Q: What does HSE06 give for Hg replacing Si in beta-silicon nitride (charge -3, spin 1/2, about Cs symmetry, nucleus: N with 3 Si at 1.74 to 1.75 Å, 3.33 Å from the atom with the most spin, mean of 2 alike) (remark: this charge is never the stable one)?
A: The net p spin on the atom (in its PAW sphere) is 0.010 electrons.

Q: What does HSE06 give for Si on Hf's site next to a vacancy of Hf in HfSiO4 (I41/amd) (charge 0, spin 1, about C1 symmetry, nucleus: O with 1 Si at 1.70 Å and 1 Hf at 2.37 Å, with the most spin)?
A: The net p spin on the atom (in its PAW sphere) is 0.698 electrons.

Task: estimate the HSE06 result for the B–Sc complex (B(Mg)–Sc(Mg)) in MgO (magnesia) (Fm-3m) (charge +1, spin 1/2, about Cs symmetry, nucleus: O with 1 B at 1.54 Å and 5 Mg at 2.10 to 2.38 Å, 1.54 Å from the atom with the most spin).
Answer: net p spin on the atom (in its PAW sphere) 0.023 electrons

Task: estimate the HSE06 result for the O–O complex (O(i)–O(i)) in ferroelectric orthorhombic hafnium dioxide (charge -1, spin 1/2, about C1 symmetry, nucleus: O with 3 Hf at 2.04 to 2.17 Å, 2.51 Å from the atom with the most spin) (remark: this charge is never the stable one; the electron may be partly the host's own).
Answer: net p spin on the atom (in its PAW sphere) 0.027 electrons

Q: What does HSE06 give for Os on Ti's site in rutile TiO2 (P42/mnm) (charge +2, spin 1, about C2h symmetry, nucleus: O with 1 Os at 1.95 Å and 2 Ti at 2.00 to 2.01 Å, 1.95 Å from the atom with the most spin, mean of 2 alike)?
A: The net p spin on the atom (in its PAW sphere) is 0.098 electrons.

Task: estimate the HSE06 result for the Hf–P complex (Hf(Ge)–P(Ge)) in quartz-type germanium oxide (charge 0, spin 1/2, about C1 symmetry, nucleus: O with 2 Ge at 1.73 to 1.79 Å, 1.79 Å from the atom with the most spin, the lower in isotropic coupling's size of 2 such) (remark: this charge is never the stable one).
Answer: net p spin on the atom (in its PAW sphere) 0.097 electrons

Task: estimate the HSE06 result for the vacancy–H complex (Va(N)–H(i)) in BN (boron nitride) (F-43m) (charge +1, spin 1/2, about C3v symmetry, nucleus: N with 4 B at 1.49 to 1.58 Å, 2.98 Å from the atom with the most spin, mean of 3 alike).
Answer: net p spin on the atom (in its PAW sphere) 0.008 electrons

Q: What does HSE06 give for the Ag–Al complex (Ag(Zn)–Al(Zn)) in wurtzite zinc(II) oxide (charge +1, spin 1/2, about C1 symmetry, nucleus: O with 3 Zn at 1.95 to 1.97 Å and 1 Ag at 2.10 Å, 2.1 Å from the atom with the most spin)?
A: The net p spin on the atom (in its PAW sphere) is 0.127 electrons.

Task: estimate the HSE06 result for the C–Mg complex (C(O)–Mg(Zr)) in m-zirconium oxide (charge +1, spin 1/2, on the O site with 3 Zr at a mean 2.09 Å, about C1 symmetry, nucleus: O with 1 C at 1.40 Å and 2 Zr at 2.12 to 2.17 Å, 1.4 Å from the atom with the most spin) (remark: this charge is never the stable one).
Answer: net p spin on the atom (in its PAW sphere) 0.055 electrons

Task: estimate the HSE06 result for Hg replacing Ga in α-gallium(III) nitride (charge +1, spin 1, about Cs symmetry, nucleus: N with 3 Ga at 1.91 to 1.95 Å and 1 Hg at 2.12 Å, 3.57 Å from the atom with the most spin, mean of 2 alike).
Answer: net p spin on the atom (in its PAW sphere) 0.116 electrons

Q: What does HSE06 give for the Ge–Cu complex (Ge(Si)–Cu(i)) in alpha-quartz silicon dioxide (charge 0, spin 1/2, about C1 symmetry, nucleus: O with 1 Si at 1.60 Å and 1 Ge at 1.77 Å, 3.44 Å from the atom with the most spin) (remark: this charge is never the stable one)?
A: The net p spin on the atom (in its PAW sphere) is 0.029 electrons.

Task: estimate the HSE06 result for Au in an interstitial position in sapphire (aluminium oxide) (charge 0, spin 1/2, about C1 symmetry, nucleus: O with 4 Al at 1.84 to 2.10 Å, 2.68 Å from the atom with the most spin) (remark: this charge is never the stable one).
Answer: net p spin on the atom (in its PAW sphere) 0.017 electrons

Task: estimate the HSE06 result for the O–Si complex (O(N)–Si(Al)) in wurtzite aluminum nitride (P6_3mc) (charge +1, spin 1/2, about Cs symmetry, nucleus: N with 1 Si at 1.78 Å and 3 Al at 1.92 to 1.95 Å, 1.78 Å from the atom with the most spin, mean of 2 alike) (remark: this charge is never the stable one).
Answer: net p spin on the atom (in its PAW sphere) 0.033 electrons

Task: estimate the HSE06 result for the N–vacancy complex (N(O)–Va(La)) in hexagonal lanthanum(III) oxide (charge -3, spin 1/2, on the O site with 6 La at a mean 2.73 Å, about C1 symmetry, nucleus: O with 4 La at 2.36 to 2.44 Å, 4.72 Å from the atom with the most spin).
Answer: net p spin on the atom (in its PAW sphere) 0.017 electrons

Q: What does HSE06 give for the F–N complex (F(O)–N(O)) in zircon (ZrSiO4) (charge +1, spin 1/2, about Cs symmetry, nucleus: O with 1 Si at 1.63 Å and 2 Zr at 2.12 to 2.30 Å, 2.78 Å from the atom with the most spin, mean of 2 alike)?
A: The net p spin on the atom (in its PAW sphere) is 0.021 electrons.

Q: What does HSE06 give for Ag replacing Ga in monoclinic gallia (charge 0, spin 1, on the Ga site with 6 O at a mean 2.00 Å, about Cs symmetry, nucleus: O with 3 Ga at 1.86 to 2.05 Å and 1 Ag at 2.18 Å, 2.18 Å from the atom with the most spin, mean of 2 alike)?
A: The net p spin on the atom (in its PAW sphere) is 0.131 electrons.

Q: What does HSE06 give for Ag replacing Hf in HfZrO4 (HZO) (Pc) (polar orthorhombic phase, Hf and Zr in alternate (001) planes, charge +1, spin 1, about C1 symmetry, nucleus: O with 1 Ag at 2.06 Å, 1 Hf at 2.20 Å and 2 Zr at 2.20 to 2.34 Å, 2.52 Å from the atom with the most spin) (remark: a lower, rearranged state exists)?
A: The net p spin on the atom (in its PAW sphere) is 0.077 electrons.

Q: What does HSE06 give for a substitutional Li dopant in C (carbon) (Fd-3m) (charge -2, spin 1/2, about C3v symmetry, nucleus: Li with 7 C at 1.70 to 2.40 Å, part of the defect, 1.86 Å from the atom with the most spin)?
A: The net p spin on the atom (in its PAW sphere) is 0.021 electrons and the net d spin on the atom (in its PAW sphere) is 0.001 electrons.

Q: What does HSE06 give for Rh replacing Ga in InGaZnO4 (IGZO) (P2/m) (Ga and Zn ordered in rows, charge -1, spin 1/2, about Cs symmetry, nucleus: O with 2 Ga at 1.87 to 2.15 Å and 2 Zn at 1.99 Å, 3.67 Å from the atom with the most spin)?
A: The net p spin on the atom (in its PAW sphere) is 0.005 electrons.

Q: What does HSE06 give for the F–P complex (F(O)–P(Si)) in Si2N2O (disilicon dinitride oxide) (Cmc2_1) (charge +1, spin 1/2, about C1 symmetry, nucleus: O with 2 Si at 1.61 to 1.63 Å, 2.98 Å from the atom with the most spin)?
A: The net p spin on the atom (in its PAW sphere) is 0.011 electrons.

Q: What does HSE06 give for Rh replacing Ti in tetragonal strontium titanium oxide (charge +1, spin 1, about C1 symmetry, nucleus: O with 1 Rh at 1.86 Å, 1 Ti at 2.16 Å and 2 Sr at 2.69 Å, 1.86 Å from the atom with the most spin) (remark: some of the distortion may be the host's own)?
A: The net p spin on the atom (in its PAW sphere) is 0.270 electrons.